Computed values

formula	case	functional	remark	result
gas-phase reaction AlCl3(NH3) → AlCl3 + NH3	-	ωB97M-V//PBE0-D3(BJ)	this method missed its lab check	BDE at 298 K 154.6 kJ mol⁻¹; G(products) − G(reactants) at 298 K and 1 bar 114 kJ mol⁻¹; G(products) − G(reactants) at 500 K and 1 bar 85 kJ mol⁻¹; G(products) − G(reactants) at 700 K and 1 bar 57 kJ mol⁻¹
the gas-phase reaction AlMe2Cl(CO) → AlMe2Cl + CO	-	ωB97M(2)//PBE0-D3(BJ)	this method missed its lab check	BDE at 298 K 29.9 kJ mol⁻¹
gas-phase reaction Pb(OH) → Pb + OH	-	r2SCAN-D4//PBE0-D3(BJ)	not checked against measurements; spin-orbit coupling is treated only roughly	BDE at 298 K 268.4 kJ mol⁻¹
gas-phase reaction Mo(CO)5(py) → Mo(CO)5 + pyridine	py: pyridine	CCSD(T)//PBE0-D3(BJ)	-	BDE at 298 K 144.3 kJ mol⁻¹
the gas-phase reaction GeH3(iPr) → GeH3 + iPr	-	CCSD(T)//PBE0-D3(BJ)	-	BDE at 298 K 304.2 kJ mol⁻¹
gas-phase reaction AlF3 → AlF2 + F	-	ωB97M(2)//PBE0-D3(BJ)	not checked against measurements	BDE at 298 K 632.5 kJ mol⁻¹
the gas-phase reaction Pt(PMe3)2 → Pt(PMe3) + PMe3	-	CCSD(T)//PBE0-D3(BJ)	not checked against measurements	BDE at 298 K 211.7 kJ mol⁻¹
gas-phase reaction BiCl2(hmds) → BiCl2 + hmds	hmds: bis(trimethylsilyl)amido	r2SCAN-D4//PBE0-D3(BJ)	not checked against measurements	BDE at 298 K 242.7 kJ mol⁻¹
gas-phase reaction Zr(NH2)4 → Zr(NH2)3 + NH2	-	PBE0-D3(BJ)	not checked against measurements	BDE at 298 K 398.9 kJ mol⁻¹; ΔS of reaction at T = 298 K and p = 1 bar 148 J/(mol K)
gas-phase reaction Cr(CO)5(NMe3) → Cr(CO)4(NMe3) + CO	-	ωB97M-V//PBE0-D3(BJ)	this method missed its lab check	BDE at 298 K 134.0 kJ mol⁻¹; G(products) − G(reactants) at 298 K and 1 bar 80 kJ mol⁻¹; G(products) − G(reactants) at 500 K and 1 bar 42 kJ mol⁻¹; G(products) − G(reactants) at 700 K and 1 bar 5 kJ mol⁻¹
gas-phase reaction FeCp(SiH3)(CO)2 → FeCp(CO)2 + SiH3	-	CCSD(T)//PBE0-D3(BJ)	not checked against measurements; a large T1 diagnostic	BDE at 298 K 272.3 kJ mol⁻¹
the gas-phase reaction Nb(NtBu)(OH)3 → Nb(NtBu)(OH)2 + OH	-	PBE0-D3(BJ)	not checked against measurements	BDE at 298 K 482.8 kJ mol⁻¹; ΔS of reaction at T = 298 K and p = 1 bar 181 J/(mol K)
the gas-phase reaction Fe(C6H6)(cod) → Fe(cod) + C6H6	cod: 1,5-cyclooctadiene	ωB97M(2)//PBE0-D3(BJ)	not checked against measurements; far from the other functionals; a ground state's spin is unsure	BDE at 298 K 427.8 kJ mol⁻¹
gas-phase reaction Y(SiH3)Cl2 → YCl2 + SiH3	-	ωB97M(2)//PBE0-D3(BJ)	not checked against measurements	BDE at 298 K 230.6 kJ mol⁻¹
gas-phase reaction WF5(SMe) → WF5 + SMe	-	PBE0-D3(BJ)	not checked against measurements	BDE at 298 K 228.3 kJ mol⁻¹; ΔS of reaction at T = 298 K and p = 1 bar 185 J/(mol K)
gas-phase reaction Co(CO)2(NO)(thf) → Co(CO)(NO)(thf) + CO	thf: tetrahydrofuran	ωB97M-V//PBE0-D3(BJ)	this method missed its lab check; the functionals disagree widely; spin-contaminated	BDE at 298 K 91.5 kJ mol⁻¹; G(products) − G(reactants) at 298 K and 1 bar 47 kJ mol⁻¹; G(products) − G(reactants) at 500 K and 1 bar 16 kJ mol⁻¹; G(products) − G(reactants) at 700 K and 1 bar -16 kJ mol⁻¹
gas-phase reaction TaEtCl4 → TaCl4 + Et	-	ωB97M(2)//PBE0-D3(BJ)	-	BDE at 298 K 221.2 kJ mol⁻¹
gas-phase reaction WO2(NH2)2 → WO2(NH2) + NH2	-	ωB97M-V//PBE0-D3(BJ)	not checked against measurements	BDE at 298 K 412.6 kJ mol⁻¹; G(products) − G(reactants) at 298 K and 1 bar 362 kJ mol⁻¹; G(products) − G(reactants) at 500 K and 1 bar 328 kJ mol⁻¹; G(products) − G(reactants) at 700 K and 1 bar 295 kJ mol⁻¹
gas-phase reaction In(SiH3)Cl2 → InCl2 + SiH3	-	r2SCAN-D4//PBE0-D3(BJ)	not checked against measurements	BDE at 298 K 237.1 kJ mol⁻¹
gas-phase reaction ZnBr → Zn + Br	-	PBE0-D3(BJ)	-	BDE at 298 K 172.3 kJ mol⁻¹; ΔS of reaction at T = 298 K and p = 1 bar 80 J/(mol K)
the gas-phase reaction P(SiH3)3 → P(SiH3)2 + SiH3	-	PBE0-D3(BJ)	-	BDE at 298 K 303.6 kJ mol⁻¹; ΔS of reaction at T = 298 K and p = 1 bar 169 J/(mol K)
gas-phase reaction WF(OH)5 → W(OH)5 + F	-	r2SCAN-D4//PBE0-D3(BJ)	-	BDE at 298 K 465.9 kJ mol⁻¹
gas-phase reaction Se(vinyl)2 → Se(vinyl) + vinyl	-	PBE0-D3(BJ)	not checked against measurements	BDE at 298 K 297.6 kJ mol⁻¹; ΔS of reaction at T = 298 K and p = 1 bar 172 J/(mol K)
gas-phase reaction WCl5(OtBu) → WCl5 + OtBu	-	ωB97M-V//PBE0-D3(BJ)	not checked against measurements; unsure, as CCSD(T) disagrees; spin-orbit coupling is treated only roughly	BDE at 298 K 262.5 kJ mol⁻¹; G(products) − G(reactants) at 298 K and 1 bar 206 kJ mol⁻¹; G(products) − G(reactants) at 500 K and 1 bar 167 kJ mol⁻¹; G(products) − G(reactants) at 700 K and 1 bar 128 kJ mol⁻¹
gas-phase reaction Fe(CO)4(PMe3) → Fe(CO)4 + PMe3	-	ωB97M(2)//PBE0-D3(BJ)	this method missed its lab check; far from the other functionals; a ground state's spin is unsure	BDE at 298 K 324.1 kJ mol⁻¹
the gas-phase reaction MnBr2 → MnBr + Br	-	r2SCAN-D4//PBE0-D3(BJ)	-	BDE at 298 K 380.8 kJ mol⁻¹
gas-phase reaction AlMe3(OMe2) → AlMe3 + Me2O	-	ωB97M-V//PBE0-D3(BJ)	this method missed its lab check	BDE at 298 K 83.5 kJ mol⁻¹; G(products) − G(reactants) at 298 K and 1 bar 35 kJ mol⁻¹; G(products) − G(reactants) at 500 K and 1 bar 4 kJ mol⁻¹; G(products) − G(reactants) at 700 K and 1 bar -27 kJ mol⁻¹
gas-phase reaction Ru(CO)4(CNMe) → Ru(CO)3(CNMe) + CO	CNMe: methyl isocyanide	ωB97M-V//PBE0-D3(BJ)	this method missed its lab check	BDE at 298 K 126.5 kJ mol⁻¹; G(products) − G(reactants) at 298 K and 1 bar 78 kJ mol⁻¹; G(products) − G(reactants) at 500 K and 1 bar 44 kJ mol⁻¹; G(products) − G(reactants) at 700 K and 1 bar 10 kJ mol⁻¹
gas-phase reaction Cr(C2Me2)(CO)5 → Cr(CO)5 + butyne	C2Me2: 2-butyne, butyne: 2-butyne	ωB97M-V//PBE0-D3(BJ)	this method missed its lab check	BDE at 298 K 96.2 kJ mol⁻¹; G(products) − G(reactants) at 298 K and 1 bar 46 kJ mol⁻¹; G(products) − G(reactants) at 500 K and 1 bar 12 kJ mol⁻¹; G(products) − G(reactants) at 700 K and 1 bar -22 kJ mol⁻¹
gas-phase reaction ZrBr4 → ZrBr3 + Br	-	CCSD(T)//PBE0-D3(BJ)	not checked against measurements	BDE at 298 K 406.3 kJ mol⁻¹
the gas-phase reaction SiMe3(SiH3) → SiMe3 + SiH3	-	ωB97M(2)//PBE0-D3(BJ)	-	BDE at 298 K 329.4 kJ mol⁻¹
the gas-phase reaction In(dmp) → In + dmp	dmp: 3-dimethylaminopropyl	ωB97M(2)//PBE0-D3(BJ)	not checked against measurements; spin-orbit coupling is treated only roughly	BDE at 298 K 246.7 kJ mol⁻¹